* monoclinic Al1 As2 Ga7 Sb6 in Pm, +1.6% biaxial strain in the (001) plane: HSE06 theoretical smallest direct gap 0.285 eV
* orthorhombic Cd1 O4 Sn1 Zn1 in Pmma, -3% uniaxial strain along [001]: r²SCAN longest distance from Sn to its first shell of neighbours 2.149 Å, mean transverse strain 1.086 %
* trigonal Co3 Fe7 in P3m1: MACE-MPA-0 (machine-learned potential) formation energy 0.12 eV per atom
* rhombohedral Cr1 N5 Ti3 V1 in R3m: PET-OMat-S (machine-learned potential) formation energy -1.36 eV per atom
* tetragonal Ba1 La4 Sr4 in I4/mmm: HSE12s density of states within about 0.2 eV of the Fermi level 1.752 states/eV per atom
* tetragonal Ag2 Cu1 Fe1 O8 P2 in P4̄, +1.5% uniaxial strain along [001]: PBEsol volume 13.2 Å³ per atom
* Hf6PbAs2 in P3: MACE-MPA-0 (machine-learned potential) bulk modulus 137 GPa
* monoclinic Cd2 Mg1 S1 Se2 in Cm: HSE06 bulk modulus 53 GPa